## otherwise clean germanium (001)-(2×1) surface, reaction Ga(CH3)2* → GaCH3* + CH3* (decomposition of an adsorbed fragment; the group's CH3 moves to a surface Ge atom that is three or more bonds from its site, and its Ga atom bonds to a surface Ge atom that is two bonds from its site) at the two atoms of one dimer (Ge-Ga(CH3)2 and Ge-CH3), surface supercell of 2.56 nm²
r²SCAN+rVV10 results
remark: not checked against measurements
reaction energy: -0.32 eV
reaction energy (to the product, at the best site found): -0.78 eV

## the reaction SiIN(C(CH3)(NCH(CH3)2))(CH(CH3)2)* → SiN(C(CH3)(NCH(CH3)2))(CH(CH3)2)* + I* on Ni/Si-terminated NiSi(010) (axes b < a < c)
optB88-vdW//rev-vdW-DF2 results
remark: not checked against measurements; the surface itself rearranges
reaction energy (each species adsorbed separately): -0.54 eV

## splitting of chemisorbed Co(CH₂CHCH₂) into a cobalt adatom and adsorbed CH₂CHCH₂ on CoSi₂(110) with a mixed cobalt/silicon termination
rev-vdW-DF2 results
remark: this method puts whole depositions too far uphill
reaction energy (each species adsorbed separately): -0.41 eV

## the reaction AlH(CH3)2F* → Al(CH3)2F* + H* on Al/Ru-terminated RuAl(110)
RPBE//rev-vdW-DF2 results
remark: this method puts whole depositions too far uphill
reaction energy (each species adsorbed separately): -0.63 eV

## step TaF* → Ta* + F* on the Si-terminated TaSi₂(101̄2) surface with a Si precoverage of 15.7 nm⁻², A = 1.53 nm²
RPBE//rev-vdW-DF2 results
remark: this method puts whole depositions too far uphill; the surface itself rearranges; the layer rearranges into a lower form than its reference; an adsorbed state may be short-lived; the layer has a lower arrangement that the search missed; the layer is metastable
reaction energy (each species adsorbed separately): 0.62 eV

## reaction SiH₃CH₃* → CH₃* + SiH₃* on Si-terminated Mo₃Si(110) precovered with 3.7 PF₃ per nm², A = 1.35 nm²
rev-vdW-DF2 results
remark: not checked against measurements; the layer rearranges into a higher form than its reference, and a lower one may exist
reaction energy (each species adsorbed separately): 0.35 eV

## (101) face of α-cristobalite (SiO₂) bearing 4.9 single silanols (≡Si–OH) per square nanometre, reaction O-SiH(NMe2)2* + OH → O-SiH(NMe2)(NMeCH2)* + H2O (hydrogen abstraction by a radical; following O-H* + SiH(NMe2)3 → O-SiH(NMe2)2* + HNMe2; the grafted Si is bonded to one O of the surface), simulation cell of area 1.63 nm²
rev-vdW-DF2//r²SCAN+rVV10 results
remark: not checked against measurements
reaction energy (from the separated reactants to the separated products): -1.27 eV
reaction energy (from the separated reactants to the adsorbed products, before desorption): -2.00 eV
desorption energy of the gaseous product: 0.73 eV

## hydroxylated m-HfO₂(1̄11) with 2.3 terminal and 2.3 bridging OH per nm², reaction O-H* + GeCl4 → O-GeCl3* + HCl (first ligand exchange), simulation cell of area 1.31 nm²
HSE06-D3(BJ)//r²SCAN+rVV10 results
remark: not checked against measurements; other bonds change too
reaction energy (from the separated reactants to the separated products): -0.42 eV
reaction energy (from the separated reactants to the adsorbed products, before desorption): -1.08 eV
desorption energy of the gaseous product: 0.66 eV

## reaction Al(acac)Cl* → AlCl* + acac* on Al-terminated Ni2Al3(10-11), acac: acetylacetonate
rev-vdW-DF2 results
remark: this method puts whole depositions too far uphill
reaction energy (each species adsorbed separately): 0.22 eV

## ligand detachment on Al-terminated NiAl(100) (Al(N(CH₃)₂) → Al + N(CH₃)₂, all species adsorbed)
optB88-vdW//rev-vdW-DF2 results
remark: this method puts whole depositions too far uphill
reaction energy (each species adsorbed separately): -0.45 eV

## reaction Ru(dmbd)(CO)3* + O* → Ru(CH3C(CH2)C(CH2)CH2)(CO)3* + OH* on Ru(10-15), dmbd: 2,3-dimethylbutadiene
RPBE//rev-vdW-DF2 results
remark: this method puts whole depositions too far uphill
reaction energy (each species adsorbed separately): 0.53 eV

## otherwise clean GaSb(110) surface, reaction Cl* + H* → HCl(g) (recombinative desorption) at two top atoms that face each other across a trough (Ga-Cl and Sb-H), surface supercell of 1.58 nm²
r²SCAN+rVV10 results
remark: not checked against measurements
reaction energy (to the separated products): 0.91 eV
reaction energy (to the adsorbed products, before desorption): 0.45 eV
desorption energy of the gaseous product: 0.46 eV

## Nb₂O₅ (amorphous), reaction Nb-O + HCl → Nb-Cl + H-O of one molecule with one Nb-O bond, representative scissile bond of 1.94 Å, attacked Nb center 7-fold coordinated by O, departing O 2-fold by Nb with a bond angle of 166°
rev-vdW-DF2 on r²SCAN+rVV10 geometries results
remark: the same calculation in r2SCAN+rVV10 missed its lab check on reaction energies; a learned potential made the glass; other bonds change too; the search is unsure in glasses with a metal; the molecule falls apart with no barrier; the attacked bond doesn't fully break
reaction energy (from the free gas and the empty glass, negative if favourable): 0.08 eV

## CH_ad → C_ad + H_ad on Si/Ti-terminated Ti₅Si₃(0001)
rev-vdW-DF2 results
remark: not checked against measurements; the program warned about an electronic state; an adsorbed atom has sunk below the surface
reaction energy (each species adsorbed separately): -3.07 eV

## scission of a ring bond in cyclo[CCCHCHCH]*, yielding CCHCHCHC*, on Rh(100)
rev-vdW-DF2 results
remark: not checked against measurements
reaction energy (each species adsorbed separately): -0.73 eV

## HCOOH* decomposition to COOH* and H* on the (211) face of iridium carrying 1.6 acetylacetonate groups per square nanometer, 1.82 nm² cell, acac: acetylacetonate
r²SCAN+rVV10//rev-vdW-DF2 results
remark: not checked against measurements; the layer rearranges into a lower form than its reference; the layer has a lower arrangement that the search missed; the search may have missed a lower arrangement of the layer
reaction energy (each species adsorbed separately): -1.37 eV